rigid-ion Morse (force field) gives ordered Sn₀.₅Si₀.₅O₂ (Cmmm, orthorhombic) (+2.4% biaxial strain in the (001) plane) a softest optical mode frequency at q = 0 (negative if unstable) of -199.4 cm^-1. GGA-PBE predicts that TiK₂As₂ (Ibam, orthorhombic) has a softest optical mode frequency at q = 0 (negative if unstable) of 56.50 cm^-1. SevenNet-0 (machine-learned potential) gives NiPt₂CoSi₄ (Pm, monoclinic) a softest optical mode frequency at q = 0 (negative if unstable) of 65.21 cm^-1. GGA-PBEsol predicts that Zn2SeTe (R3m) (+2% uniaxial strain along [0001]) has a softest optical mode frequency at q = 0 (negative if unstable) of 47.43 cm^-1. rVV10 predicts that B2NP (P-6m2) has a softest optical mode frequency at q = 0 (negative if unstable) of -177.9 cm^-1. GGA-PBE gives CuCo₂ (P4/mmm, tetragonal) a softest optical mode frequency at q = 0 (negative if unstable) of -127.0 cm^-1. GGA-PBEsol predicts that ordered Cd₀.₅Zn₀.₅Te (R3m, rhombohedral) has a softest optical mode frequency at q = 0 (negative if unstable) of 33.72 cm^-1. GGA-PBE gives BeSO4 (I-4) (at 8 GPa) a softest optical mode frequency at q = 0 (negative if unstable) of 223.1 cm^-1 and an orientationally averaged electronic relative permittivity εr,∞ of 2.609. PBE+D3(BJ) predicts that Ge₂CO₂ (I4̄m2, tetragonal) (-2% biaxial strain in the (001) plane) has a softest optical mode frequency at q = 0 (negative if unstable) of 162.8 cm^-1, an orientationally averaged electronic relative permittivity εr,∞ of 4.789 and an orientationally averaged refractive index in the long-wavelength limit of 2.188. SevenNet-l3i5 (machine-learned potential) gives ordered PbZr₀.₅Hf₀.₅O₃ (Pmm2, orthorhombic) a softest optical mode frequency at q = 0 (negative if unstable) of -49.08 cm^-1. DFT-LDA gives ordered Hg₀.₇₅Zn₀.₂₅Te (P4̄m2, tetragonal) (+1.2% biaxial strain in the (001) plane) a softest optical mode frequency at q = 0 (negative if unstable) of 20.99 cm^-1. MACE-MPA-0 (machine-learned potential) predicts that La2YScO6 (P3m1) has a softest optical mode frequency at q = 0 (negative if unstable) of -51.67 cm^-1.